compound; space group; system; theory; remark; result
silicon; -; Sb_{Si}–N_{i} complex, charge +1, spin 1/2, about Cs symmetry; PBEsol on HSE06 geometries; sensitive to the k-mesh; "net spin on all the N atoms 0.01 electrons; net spin on all the Sb atoms 0.04 electrons; net spin on all the Si atoms 0.95 electrons"
β-Si3N4; P63/m; Si on N's site next to a vacancy of N, charge -1, spin 1/2, on the N site with 3 Si at a mean 1.74 Å and the N site with 3 Si at a mean 1.74 Å, about C1 symmetry; HSE06; this charge is never the stable one; "net spin on all the N atoms 0.24 electrons; net spin on all the Si atoms 0.76 electrons"